When the (10-10) surface of Pd5Ni (space group R32) (4.0 Å film) is calculated with r²SCAN, the work function Φ is 4.50 eV.
We ran PBEsol+DMFT on the neutral O vacancy (V_O) (site 2 of 6) in triclinic In₂CrMnO₆ (space group No. 1) (calculated in a cell of 30 atoms) and found that its maximum long-time d-shell magnetic moment in the paramagnetic phase is 4.729 μ_B and its maximum instantaneous local moment of a d shell is 4.760 μ_B.
When neutral interstitial F (Fᵢ) in rhombohedral CdSbO₃ (space group No. 146) (calculated in a cell of 30 atoms) is calculated with r²SCAN (remark: doubtful), the total spin magnetic moment of the cell is 0.125 μ_B and the largest atomic spin magnetic moment is 0.023 μ_B.
When an atomically thin sheet of ordered NbPtSe₀.₅S₁.₅Te₂ is calculated with GGA-PBEsol (remark: doubtful), the work function Φ is 4.47 eV.
When tetragonal Ir₄Ni₅ (space group No. 139) is calculated with optB86b-vdW+SOC, the electronic density of states near the Fermi level (within about 0.4 eV) is 1.439 states/eV per atom.
We ran HSE on orthorhombic ScNiAl₂ (space group No. 63) and found that its calculated band-gap energy is 0.00 eV.
We ran HSE on a (010)-oriented surface of monoclinic Li₃OsO₄ (space group No. 12) (d_slab = 4.3 Å) (remark: not the ground state; doubtful: it includes the strain energy of another functional's geometry) and found that its specific surface energy is 1.48 J/m^2.
We ran r²SCAN on MoFeRhNi (space group I-4m2) and found that its electronic density of states near the Fermi level (within about 0.4 eV) is 0.646 states/eV per atom, its spin polarization near the Fermi level is -17.50 % and its largest atomic spin magnetic moment is 2.873 μ_B.
We ran GGA-PBEsol on monoclinic ordered Ge₀.₅Si₀.₅O₂ (space group No. 9) and found that its volume is 15.1 Å3/atom.
We ran TM on a neutral Ga-on-P antisite (Ga_P) (site 1 of 3) in trigonal ordered Ga₀.₅Al₀.₅P₀.₅Sb₀.₅ (space group No. 156) (48-atom supercell, elemental reference states) (remark: doubtful: it includes the strain energy of another functional's geometry) and found that its defect formation enthalpy ΔHf is 2.01 eV.
We ran rMS-RPBEl on a (110)-oriented surface of monoclinic CaMgAuIn (space group No. 12) (d_slab = 8.2 Å) and found that its electronic density of states near the Fermi level (within about 0.2 eV) is 0.662 states/eV per atom.
We ran SCAN on monoclinic ordered Na₀.₅Li₁.₅MnBr₂Cl₂ (space group No. 6) and found that its net magnetic moment μ is 0.71 μ_B/atom.
As measured, bulk BeO (P63mc) has a band gap of 10.5 eV. When the (0001) surface of BeO (space group P63/m) (4.1 Å film) is calculated with HSE, the calculated Eg^dir is 6.958 eV.
When the neutral Se vacancy (V_Se) in orthorhombic CdZn₂SeTe₂ (space group No. 21) (24-atom supercell, elemental reference states) is calculated with optB88-vdW (remark: doubtful: it includes the strain energy of another functional's geometry), the defect formation enthalpy ΔHf is 3.08 eV.
When Pt-site Ni (Ni_Pt) (next to 8 Al and 4 Pt) in tetragonal MnPt₃Al₂ (space group No. 123) (1 in every 12 substituted) is calculated with r²SCAN, the substitutional energy is 0.69 eV.
When monoclinic SnPt₇Al₄ (space group No. 8) (dopants on mutually distant sites) is calculated with r²SCAN, the electronic density of states near the Fermi level (within about 0.4 eV) is 0.329 states/eV per atom.
When monoclinic UCrO₄ (space group No. 14) is calculated with HSE, the largest atomic spin magnetic moment is 2.390 μ_B.
When the neutral O vacancy (V_O) (4-fold site) in tetragonal RbGaHf₂O₆ (space group No. 123) (calculated in a cell of 30 atoms) is calculated with HSEsol, the calculated widest band gap in the vicinity of the Fermi level is 3.757 eV and the calculated energy separation between the highest filled and lowest empty states is 3.757 eV.
We ran rev-vdW-DF2 on a (110) film of Ti2NbRu3 (about 9 Å thick ({110} on the underlying cubic axes), with Ir for the outermost Ru) and found that its calculated band-gap energy is 0.00 eV.
We ran PBEsol+DMFT on hexagonal Ta₂WVS₈ (space group No. 187) and found that its maximum long-time d-shell magnetic moment in the paramagnetic phase is 0.554 μ_B and its maximum instantaneous local moment of a d shell is 1.830 μ_B.
When N substituting for P (next to 1 Al and 3 Ga) in Ga3AlP4 (space group I212121) (1 in 16) is calculated with GGA-PBEsol, the calculated widest band gap in the vicinity of the Fermi level is 0.846 eV and the calculated energy separation between the highest filled and lowest empty states is 0.846 eV.
When Ti4C2PSe (space group P-6m2) is calculated with HSE, the electronic density of states near the Fermi level (within about 0.4 eV) is 0.319 states/eV per atom.
We ran r²SCAN on a neutral Pb-on-Br antisite (site 2 of 2) in Na2PbMnBr6 (space group R3) (30-atom cell) and found that its total spin magnetic moment of the cell is 16 μ_B and its largest atomic spin magnetic moment is 4.599 μ_B.
When a (100)-oriented surface of tetragonal BaNi₂Ga₂ (space group No. 139) (d_slab = 6.2 Å) is calculated with HSE, the work function Φ is 3.21 eV.